Task: estimate the DFT-HSE06 result for Co7Cu (No. 225).
Answer: net spin moment 1.79 μ_B/atom

Task: estimate the mBEEF result for HfGe5N8 (No. 216).
Answer: me* 0.19 m₀